Computed values

Within r2SCAN+rVV10, the reaction Ru(acac)3 → C15H20O6Ru* + H* (by C-H scission; Ru(acac)3 = tris(acetylacetonato)ruthenium) at a full inhibitor layer of bis(dimethylamino)dimethylsilane (bound by SiMe2(NMe2)2 → SiC6H17N2* + ½ H2; 1.9 per nm²), less one molecule per cell, on Ru(0001) (clean surface) (A = 1.57 nm² per cell) is found to have a TS bond length of the reacting C–H pair of 1.40 Å, a TS bond length of the reacting H–Ru pair of 1.71 Å and a TS bond length of the reacting C–Ru pair of 2.25 Å.